According to r²SCAN+rVV10, BeHg₃Te₄ (space group P-43m, #215) has a direction-averaged coefficient of linear thermal expansion (CLTE) at room temperature of 7.1 ppm/°C, an average linear CTE (300–1000 K) of 7.6 ppm/°C, a full-QHA average linear expansion coefficient α at room temperature of 7.4 ppm/°C, a Grüneisen parameter γ at room temperature of 0.78, a thermal pressure coefficient γV at room temperature of 0.99 MPa/K and a zero-point lattice expansion ΔV/V of 0.40 % of volume.